Computed values

A nitrogen dopant on a sulfur site (N_S) in Hf1 S1 Te1 [P2_1/m] (sublattice concentration 1/8) was studied in HSE06+D3(BJ), where its calculated energy gap between occupied and unoccupied states equals 0.000 eV.
Within PBEsol, In7 P8 Y1 [Fmmm] (near configuration) is found to have an average DOS within approximately ±0.4 eV of the Fermi level of 0.431 states/eV per atom.
A neutral missing nickel atom (V_Ni) (5-fold site) in Ni5 Si3 [P6_3/mcm] (32-atom simulation cell, Ni-rich chemical potentials) was studied in HSE06 (remark: doubtful: it includes the strain energy of another functional's geometry), where its defect formation enthalpy ΔHf equals 1.34 eV.
A chromium dopant on a vanadium site (Cr_V) in a sheet of Pd1 Te4 V1 (sublattice concentration 1/6) was studied in SevenNet-0 (machine-learned potential), where its energy of substitution equals 0.45 eV.
Ge1 O5 Sn3 [P2_1] was studied in vdW-DF2, where its calculated max. energy gap near EF equals 1.866 eV and its calculated energy gap between occupied and unoccupied states equals 1.866 eV.
A (100) film of Y2GaSi2 (about 8 Å thick (on the ordered crystal's own axes)) was studied in HSE06, where its workfunction equals 3.62 eV.
Within LDA, a neutral missing hydrogen atom (V_H) (site 1 of 2) in Cl4 H2 O2 Rb2 Se1 [Cmc2_1] (44 atoms per supercell, pure elements as reference) (remark: doubtful: it includes the strain energy of another functional's geometry) is found to have a defect formation enthalpy ΔHf of 3.37 eV.
Within LDA, As2 B1 Ga2 Sb1 [Imm2] (remark: doubtful: it includes the strain energy of another functional's geometry) is found to have an E_f of -0.08 eV atom⁻¹.